Calculated properties

BeSiO3 [No. 39] | r2SCAN0 | enthalpy of formation: -3.06 eV per atom